DFT results

[r2SCAN+rVV10] Cs2PdI2Cl2 (Pmm2): volume per atom = 42 Å3/atom
[r²SCAN] intermetallic ScPd2Cu (P4/mmm): bulk resistivity times mean free path along the axis where the product is largest = 43.6 ×10⁻¹⁶ Ω m²
[r²SCAN] Y2Sn3 (P4/m): ⟨q_Bader⟩(Y) = 1.48 e, ⟨q_Bader⟩(Sn) = -0.99 e
[r²SCAN] intermetallic La2Au4Al3Sn (P-4m2), Mössbauer signal from 119Sn nuclei: chemical isomer shift of tin relative to SnO2 or CaSnO3 = 1.68 mm/s, Sn quadrupole splitting = 0.72 mm/s, principal component of the electric field gradient at the tin site = -8.64 ×10²¹ V/m², Sn quadrupolar asymmetry parameter ηQ = 0.00
[r2SCAN+U] lanthanum cobalt rhodium oxide (La2CoRhO6) (C2/m): ⟨q_Bader⟩(La) = 2.15 e, ⟨q_Bader⟩(Co) = 1.46 e, ⟨q_Bader⟩(Rh) = 1.55 e, ⟨q_Bader⟩(O) = -1.22 e
[r²SCAN] SrZnGaAl2 (I4mm): reflectance trough wavelength = 450 nm, reflectance at the local minimum of the reflection spectrum = 56 %
[r²SCAN] barium gold tin antimonide (Ba2Au3Sn4Sb) (P-4m2), Mössbauer signal from 121Sb nuclei: isomeric shift of Sb referred to InSb = -1.93 mm/s, Sb quadrupole coupling constant = 7.93 mm/s, principal component of the electric field gradient at the antimony site = -18.1 ×10²¹ V/m², Sb quadrupolar asymmetry parameter ηQ = 0.00
[r²SCAN] cesium lithium niobium oxide (CsLi6NbO6) (R-3m): density of states effective mass for electrons = 5.5 m_e, effective density of states for electrons at room temperature = 3.3e+20 per cm³, energy distance from the lowest conduction band to the next = 0.14 eV, effective mass (holes) = 2.1 m_e, hole density-of-states effective mass = 2.2 m_e, effective density of states at the valence band edge at room temperature = 8e+19 per cm³